Formula & Symmetry & System & Functional & Remark & Result \\
\hline
orthorhombic chromium boride CrB & Cmcm & neutral Cr-site vacancy, 24-atom cell, Cr-rich growth conditions & DFT-LDA & doubtful: it includes the strain energy of another functional's geometry & formation energy 2.92 eV \\
rhombohedral GeSi$_7$ & R3 & neutral Ge-site vacancy, supercell of 32 atoms & GFN1-xTB (tight binding) & - & density of states within about 0.4 eV of the Fermi level 0.292 states/eV per atom \\
hexagonal rubidium manganese bromide RbMnBr$_3$(10$\bar{1}$0) surface & P6$_3$/mmc & thickness t = 19.8 Å & PET-OMat-S (machine-learned potential) & - & surface energy 0.05 J/m2 \\
monoclinic hafnium titanium oxide HfTiO$_4$ & P2$_1$/m & neutral Ti-site vacancy, 24-atom host supercell, chemical potentials taken from the elemental phases & PBE+rVV10L & doubtful: it includes the strain energy of another functional's geometry & formation energy 12.45 eV \\
cubic Li(110) surface & Im$\bar{3}$m & thickness t = 12.1 Å & GGA-PBE & - & surface energy 0.47 J/m2 \\
monoclinic Cu$_2$SnS$_3$(010) surface & - & thickness t = 11.4 Å & PBE+D3(BJ) & doubtful: it includes the strain energy of another functional's geometry & surface energy 0.71 J/m2 \\
hexagonal CaGa$_2$GeTe(11$\bar{2}$0) surface & P6$_3$mc & thickness t = 6.4 Å & GGA-PBE & - & surface energy 0.57 J/m2 \\
monoclinic Ru$_2$GeSi(100) surface & P2$_1$ & thickness t = 4.8 Å & GGA-PBE & doubtful: it includes the strain energy of another functional's geometry & surface energy 1.62 J/m2 \\
monoclinic TiNbCN(010) surface & C2/m & thickness t = 4.6 Å & r²SCAN & - & density of states within about 0.2 eV of the Fermi level 0.420 states/eV per atom \\
orthorhombic gold copper antimonide AuCuSb(010) surface & Pmm2 & thickness t = 6.3 Å & r²SCAN & - & density of states within about 0.2 eV of the Fermi level 0.511 states/eV per atom \\
hexagonal indium phosphide InP(10$\bar{1}$0) surface & P6$_3$/mmc & thickness t = 10.1 Å & DFT-LDA & - & density of states within about 0.2 eV of the Fermi level 0.498 states/eV per atom \\
FeCoSi4 & R-3m & - & PET-OMat-S (machine-learned potential) & - & volume 13.0 Å³/atom \\